Ru(acac)2(CO)2* → Ru(acac)(CO)2* + acac* step on Ru(10-15) with 8.9 H per 100 Å² preadsorbed, 1.69 nm² cell, acac: acetylacetonate by RPBE//rev-vdW-DF2 (remark: the barrier may be too high, as the path starts above the reactants' lowest state; any barrier to entering the layer is left out; DFT didn't follow the whole path) → apparent activation barrier, referenced to the gas-phase reactant 2.07 eV
the reaction Mo((CH3)3CN)2(N(CH3)2)2* → Mo((CH3)3CN)(N(CH3)2)2* + (CH3)3CN* on Mo(321) precovered with 5.4 Al per nm², 1.67 nm² cell by RPBE//rev-vdW-DF2 → apparent activation barrier, referenced to the gas-phase reactant 1.01 eV